single Si atom on free-standing 1L h-BN with a 21.8° 5–7 tilt grain boundary and B–B bonds (transition state for passage through the defect, whose two faces differ after relaxation, one taken as the upper) was studied in r2SCAN+rVV10 (remark: bonds of the sheet break open), where its guest z-position relative to the sheet's mid-plane, positive upward equals -0.08 Å, its Si Bader charge equals 1.95 e, its μ_Si (PAW sphere) equals 0.00 μ_B, its distance from the guest Si to the nearest N atom in the sheet equals 1.71 Å, its distance from the guest Si to the nearest B atom in the sheet equals 1.89 Å and its maximum displacement d_max of any atom in the sheet equals 1.53 Å. Within r2SCAN+rVV10, one Sc atom on free-standing monolayer 1H-WSe2 with two neighbouring Se vacancies in the upper face (at the transition state for passing through) is found to have a vertical displacement from the sheet midplane, upward positive of 0.32 Å, a Bader charge on the Sc atom of 1.37 e, a local magnetic moment on the Sc atom from Hirshfeld partitioning of 0.23 μ_B, a net magnetic moment (spin) of 1 μ_B, a distance of closest approach between Sc and W atoms of 2.53 Å and a distance of closest approach between Sc and Se atoms of 2.57 Å.